Computed values

[BEEF-vdW on rev-vdW-DF2 geometries] bare rutile TiO2(110), ordered monolayer of the phosphonic acid C7H9O3P (R-PO(OH)2 → RPO3H* + H*, R = benzyl, H* on a surface anion) (remark: not checked against measurements; sensitive to the slab's thickness; a small difference, which magnifies errors; at one density or more, not every molecule is bonded to the surface; at one density or more, protons moved, so the layer isn't quite the equation's product): differential reaction energy per molecule from 3.49 to 5.23 molecules/nm² (negative = favorable) = 0.2 eV
[r²SCAN on HSE06 geometries] ordered Hf0.5Zr0.5O2 (space group Pc, monoclinic), titanium-for-hafnium substitution complexed with a carbon-for-oxygen substitution, polar orthorhombic phase, Hf and Zr in alternate (001) planes, charge +1, spin 1/2, on the O site with 2 Hf and 1 Zr at a mean 2.11 Å, about C1 symmetry, nucleus: O with 1 C at 1.38 Å, 1 Ti at 1.98 Å and 1 Zr at 2.27 Å, 1.38 Å from the atom with the most spin (remark: this charge is never the stable one): ¹⁷O quadrupolar coupling constant C_Q = -5.86 MHz, spin density integrated over the atom's Voronoi cell = 0.150 electrons
[GGA-PBEsol] nitrogen diffusing along a symmetric Σ3 (111)[1-10] tilt grain boundary in BCC molybdenum (remark: the same calculation in r2SCAN missed its lab check): relative energy of substitutional N, referenced to the most stable N state there = 1.10 eV, relative energy of interstitial N, referenced to the most stable N state there = 0.00 eV
[LAK on r²SCAN geometries] non-crystalline In–Ga–Zn oxide with [In]:[Ga]:[Zn] = 1:2:1, Ga atom (with a share of the trapped electrons; neighbours O at 1.90, 1.98 and 2.07 Å; nearest metal Zn at 2.58 Å; 1.57 Å from the defect) at an O vacancy holding one H (charge -1; as H on metal; the missing O was bonded to 1 In, 1 Ga and 1 Zn; nearest metals Ga at 1.6 Å, Zn at 1.7 Å, In at 2.5 Å, Zn at 3.2 Å and Ga at 3.2 Å) (remark: such values missed their lab check; a learned potential made the glass; metals trap two of the electrons, and in HSE06 such forms are almost never as stable as charge +1): C_Q(⁷¹Ga) = -34.4 MHz, η_Q = 0.60
[r2SCAN meta-GGA] a-InZnO (In:Zn = 1:1), Zn atom (bonded to 3 O; to 4 O without the defect; 2.45 Å from the defect) at interstitial H (charge +1; as a hydroxyl; nearest metals Zn at 2.5 Å, In at 2.6 Å, In at 2.6 Å, In at 2.7 Å and In at 3.1 Å) (remark: such values missed their lab check; a learned potential made the glass; includes a lasting rearrangement of the glass): QCC C_Q for Zn-67 = 57.6 MHz, η_Q = 0.10
[TASK on r²SCAN+rVV10 geometries] 2H-WSe2 (P63/mmc) with F on 2.08% of the Se sites (6.7×10²⁰ cm⁻³), bulk layered crystal, periodic array of neutral dopants, at the undoped r2SCAN+rVV10 lattice, site symmetry m, no spin-orbit coupling (remark: not checked against measurements; another form is close in energy, and other methods may prefer it): net magnetic moment per dopant = 1 μB, μ(F) = 0.04 μB, magnetic moment on the nearest neighbors of F = 0.89 μB
[HSE06 hybrid DFT] 4H-carborundum, vanadium-for-silicon substitution complexed with a magnesium-for-silicon substitution, 4H polytype, charge +1, spin 1, on the hexagonal site of Si and the quasi-cubic site of Si, about Cs symmetry, nucleus: C with 3 Si at 1.84 to 1.86 Å and 1 Mg at 2.13 Å, with the most spin, mean of 2 alike: A_iso(¹³C) = 18.8 MHz, ¹³C anisotropic hyperfine parameter b (A∥ = a + 2b) = 21.7 MHz, spin density integrated over the atom's Voronoi cell = 0.456 electrons, s-projected spin magnetization within the atom's PAW sphere = 0.013 electrons, site-projected net spin of p character (PAW sphere) = 0.246 electrons
[rev-vdW-DF2] BCl3 adsorbate on a clean TaC(100) substrate, molecular adsorption, coverage 0.78 nm⁻² (remark: the same calculation in r2SCAN+rVV10 missed its lab check): energy of adsorption, negative when adsorption is favorable = -2.00 eV